[PBEsol] ordered Mg1.5Zn0.5In(110) [P4/mmm], film 8.9 angstroms in thickness: surface formation energy = 0.72 J/m²
[HSE06] NiIn6Bi2 [P31m], point defect Bi_i (q = 0), 27 atoms/cell (remark: doubtful: the cell, or its vacuum, may be too small for this result): mean density of states in a window of roughly ±0.4 eV centred on EF = 0.378 states/eV per atom
[TM] Sr2NiGe(11-20) [R3m], film 10.5 angstroms in thickness: work function Φ = 2.82 eV
[HISS] BaCuCrAs2(100) [I-4m2], film 8.1 angstroms in thickness: magnetic moment per atom = 0.60 μB per atom